Simulation summary

compound & symmetry & case & theory & result \\
\hline
NiAs-type AlAs & - & - & r2SCAN & unit-cell edge length a 3.761 Å; cell parameter along the c axis 5.897 Å \\
Bi1 Sb1 Ti2 Zr2 & I4mm, tetragonal & - & r2SCAN & volume 21.2 Å³ per atom \\
Cu4Zn5 & I4/mmm & - & r2SCAN & density of states within about 0.2 eV of the Fermi energy 0.204 states/eV per atom \\
ilmenite MgTiO3 & - & Y substituting for Mg (Y_Mg), 1 out of 8 & r2SCAN & total spin moment per cell 1 μ_B; largest local spin magnetic moment μ_spin 0.404 μ_B \\
C3 Hf2 Ti1 & P-3m1, trigonal & P substituting for C (P_C) (site 3 of 4), 1 out of 24 & LDA & density of states within about 0.4 eV of the Fermi energy 0.169 states/eV per atom \\
MgCd3Te2Se2 & Cmm2 & - & LDA & conduction-band effective mass 0.08 m0 \\
Ag6 Al1 Mg1 & P4/mmm, tetragonal & neutral Ag antisite on the Al site (Ag_Al), calculated in a cell of 32 atoms & PBEsol & density of states within about 0.4 eV of the Fermi energy 0.285 states/eV per atom \\
Ru1 V8 & I4/mmm, tetragonal & Cr substituting for vanadium (Cr_V) (next to 2 Ru and 6 V), 1 out of 24 & r2SCAN & density of states within about 0.4 eV of the Fermi energy 1.153 states/eV per atom \\